* Li<sub>2</sub>PbGeS<sub>3</sub>Se(010) [Cm], 9.2 Å film: EV93 ionization energy 4.9 eV
* MgBi<sub>2</sub>O<sub>6</sub>(001) [P4<sub>2</sub>/mnm], 14.7 Å film: HSE06 ionization energy 7.8 eV
* zinc selenide(010) [Pmmn], 18.4 Å film: PBEsol ionization energy 5.6 eV; vs measured: ZnSe (F-43m): ionisation energy = 6.82 eV (vacuum-cleaved surface)
* cadmium telluride(010) [Pbca], 18.4 Å film: r2SCAN+D3(BJ) ionization energy 5.6 eV; vs measured: CdTe (F-43m): ionisation energy = 5.78 eV
* Cd<sub>2</sub>HgZn<sub>2</sub>Se<sub>5</sub>(11-20) [R3m], 4.2 Å film: r2SCAN ionization energy 6.0 eV
* CsBiSTe [R3m], (11-20) surface, 10.9 Å film: PBEsol ionization energy 4.0 eV
* Cs<sub>2</sub>NaCrF<sub>6</sub>(110) [Fm-3m], 12.2 Å film: HSE06 ionization energy 6.7 eV
* scandium bromide, isolated sheet: sX-LDA ionization energy 8.2 eV
* ZrHgS<sub>2</sub>(11-20) [R-3m], 5.4 Å film: BLYP ionization energy 4.2 eV
* Al<sub>2</sub>PSb(110) [I-42d], 6.2 Å film: r2SCAN ionization energy 5.3 eV
* CsAcSSe(11-20) [R3m], 8.9 Å film: TASK ionization energy 4.1 eV
* CdZn<sub>2</sub>Se<sub>2</sub>Te(11-20) [P3m1], 4.2 Å film: r2SCAN+rVV10 ionization energy 5.9 eV
* Rb<sub>2</sub>NaRhBr<sub>6</sub>(11-20) [P-3m1], 11.0 Å film: PBEsol ionization energy 5.6 eV
* Cd<sub>2</sub>OSe(100) [Cmc2<sub>1</sub>], 3.7 Å film: HSE06 ionization energy 6.5 eV
* SnGeS<sub>2</sub>Se<sub>2</sub> [P2<sub>1</sub>/m], isolated sheet, 4 layers: HSE06 ionization energy 6.3 eV
* In<sub>2</sub>PSb, slab cut parallel to the (110) plane, about 9 Å thick, with As for the outermost P: r2SCAN ionization energy 5.0 eV
* SrPtPoO<sub>6</sub>(11-20) [P312], 8.1 Å film: HSE06 ionization energy 6.7 eV
* K<sub>2</sub>NaBi(10-10) [P6<sub>3</sub>/mmc], 9.8 Å film: HSE06 ionization energy 2.6 eV
* HfSnS<sub>3</sub>Se(110) [Imm2], 15.6 Å film: HSE12s ionization energy 6.7 eV
* LuBiO<sub>4</sub>(010) [C2/c], 10.9 Å film: r2SCAN+D4 ionization energy 7.4 eV
* Y<sub>2</sub>SSe<sub>2</sub>(010) [Immm], 8.4 Å film: WC ionization energy 5.4 eV
* Cu<sub>2</sub>TeSe<sub>3</sub>(010) [Cc], 17.1 Å film: r2SCAN ionization energy 4.8 eV
* PbS2 [Pa-3], (001) surface, 10.3 Å film: r2SCAN ionization energy 4.3 eV
* ScCuSnSe2Te [Cmcm], (110) surface, 11.3 Å film: r2SCAN ionization energy 5.3 eV